Computed values

* orthorhombic MnAu2Ga (space group Pmmm, orthorhombic), neutral Ga_{Mn} defect, 32-atom cell: r2SCAN+rVV10 electronic DOS in a window of about ±0.4 eV centered on the Fermi energy 0.362 states/eV per atom, DOS spin polarization near EF -3.96 %, M_tot per cell 4.046 Bohr magnetons, highest spin magnetic moment among all atomic sites 4.232 Bohr magnetons